Calculated properties

Formula & Symmetry & Method & Result \\
\hline
ZrCu$_{2}$As$_{2}$ & P$\bar{3}$m1 & r2SCAN & interband ε2 (3 eV) 17; interband ε2 (5 eV) 8.8 \\
CaY$_{2}$Zn & P4/mmm & r2SCAN & interband ε2 (3 eV) 6.1; interband ε2 (5 eV) 4.6 \\
CaCu$_{8}$Sn$_{3}$ & P3m1 & r2SCAN & interband ε2 (0.5 eV) 113; interband ε2 (0.75 eV) 73; interband ε2 (1 eV) 69; interband ε2 (1.25 eV) 57; interband ε2 (1.5 eV) 41; interband ε2 (2 eV) 23 \\
YMgAu$_{4}$Al$_{2}$ & R$\bar{3}$m & r2SCAN & interband ε2 (0.5 eV) 90; interband ε2 (0.75 eV) 62; interband ε2 (1 eV) 54; interband ε2 (1.25 eV) 32; interband ε2 (1.5 eV) 19; interband ε2 (2 eV) 11 \\